First-principles data

| crystal | space group | system | functional | remark | surface energy [J/m2] | measured |
|---|---|---|---|---|---|---|
| Ge1 Hf2 Ni1 Si1(010) surface | C2/m, no. 12 | 7.7 Å slab | r2SCAN+rVV10 | doubtful: it includes the strain energy of another functional's geometry | 2.6 | - |
| tungsten diboride(11-20) surface | R-3m, no. 166 | 4.5 Å slab | hybrid DFT (HSE06) | doubtful: it includes the strain energy of another functional's geometry | 3.1 | - |
| Au6CuIn2 | P42/mnm | (110) surface, 12.5 Å film | DFT (r2SCAN) | - | 0.9 | - |
| In2 N1 Ti2(11-20) surface | R-3m, no. 166 | 6.2 Å slab | SevenNet-0 (machine-learned potential) | - | 1.1 | - |
| Ag2 Al2 Sr1(110) surface | P4/nmm, no. 129 | 8.8 Å slab | HSE12s | doubtful: it includes the strain energy of another functional's geometry | 0.9 | - |
| Ti2GaC MAX phase(10-10) surface | - | 7.9 Å slab | SevenNet-l3i5 (machine-learned potential) | - | 2.1 | - |
| Al1 As1 Ga1 Sb1(11-20) surface | R3m, no. 160 | 6.3 Å slab | DFT (r2SCAN) | - | 0.7 | - |
| Ge6 Nb1 Ti2(001) surface | C222, no. 21 | 13.5 Å slab | DFT (r2SCAN) | - | 1.7 | - |
| Au5 Ga2 Zn2(100) surface | C2/m, no. 12 | 13.8 Å slab | DFT-PBEsol | - | 0.8 | - |
| MgCd2Te3 | Cmc21 | (110) surface, 9.0 Å film | GAM | doubtful: it includes the strain energy of another functional's geometry | 0.2 | - |
| ZrCrGe | P-62m | (10-10) surface, 5.8 Å film | hybrid DFT (HSE06) | doubtful: it includes the strain energy of another functional's geometry | 2.2 | - |
| Ir1 Na1 S2(10-10) surface | P-3m1, no. 164 | 15.7 Å slab | PET-MAD-S 1.6+D3(BJ) (machine-learned potential) | - | 1.2 | - |
| Zr2V3Pt | P63/mmc | (10-10) surface, 4.4 Å film | r2SCAN+SOC | doubtful: it includes the strain energy of another functional's geometry | 2.3 | - |
| Al1 V3(110) surface | P4/mmm, no. 123 | 6.5 Å slab | DFT-PBEsol | - | 2.6 | - |
| Pd2Sn4Sb | R-3m | (10-11) surface, 7.7 Å film | DFT (r2SCAN) | - | 0.5 | - |
| Ni5Cu | P4/mmm | (101) surface, 9.6 Å film | DFT (r2SCAN) | - | 2.3 | - |
| elemental silver(311) surface | - | 4.9 Å slab | PBEsol+D3(BJ) | doubtful: it includes the strain energy of another functional's geometry | 1.8 | Ag (Fm-3m): mean surface energy 1.13 J/m² (solid-vapor interface) |
| Mg2 Pd1 Sc2(110) surface | I4/mmm, no. 139 | 9.2 Å slab | DFT-PBEsol | - | 1.1 | - |
| Cr1 Nb1 Si1(10-10) surface | P-62m, no. 189 | 17.1 Å slab | SevenNet-l3i5 (machine-learned potential) | - | 2.4 | - |
| Co1 Mo5 Nb6(001) surface | Immm, no. 71 | 20.2 Å slab | DFT (r2SCAN) | - | 2.9 | - |
| Cu1 Pt2 Zn1(11-20) surface | R-3m, no. 166 | 8.3 Å slab | MACE-MPA-0 (machine-learned potential) | - | 1.6 | - |
| SrPdNiGa5 | Imm2 | (010) surface, 10.7 Å film | DFT (LDA) | doubtful: it includes the strain energy of another functional's geometry | 1.3 | - |
| Cd4 S1 Se2 Te1(100) surface | I-42m, no. 121 | 9.2 Å slab | DFT-PBEsol | doubtful: the cell's symmetry or starting geometry may have kept it from a lower structure | 0.7 | - |
| Pd2Te3 | P-3m1 | (10-10) surface, 10.6 Å film | hybrid DFT (HSE06) | doubtful: it includes the strain energy of another functional's geometry | 0.2 | - |